compound; symmetry; case; theory; remark; surface energy [J/m2]
SnZr3; Cmcm; (001) face, film thickness 5.1 Å; r2SCAN; -; 1.5
silver monochloride; P4_2/mnm; (100) face, film thickness 7.1 Å; PET-OMat-S (machine-learned potential); -; 0.1
Ca2Ge3O8; C2/m; (110) face, film thickness 10.3 Å; OFR2; doubtful: it includes the strain energy of another functional's geometry; 1.0
scheelite calcium wolframate; -; (101) face, film thickness 14.2 Å; HSE06; -; 0.6
In2SnSrZn; I4mm; (100) face, film thickness 4.7 Å; HSE06; doubtful: it includes the strain energy of another functional's geometry; 0.6
Ca3Si4Zn2; C2/m; (010) face, film thickness 8.2 Å; MACE-MPA-0 (machine-learned potential); -; 0.9
Se3Ti2; R-3c; (10-11) face, film thickness 7.8 Å; LDA; doubtful: it includes the strain energy of another functional's geometry; 1.1
fluorite-type PtSn2; -; (110) face, film thickness 11.4 Å; r²SCAN+SOC; -; 0.7